Calculated properties

PBEsol gives rhombohedral Zn₇S₄Se₃ in No. 160 (R3m order with 43% unlike pairs) a mean atomic volume of 20.5 Å³/atom.

PBEsol gives hexagonal LaRe₃Si₂ in No. 191 a mean atomic volume of 17.0 Å³/atom.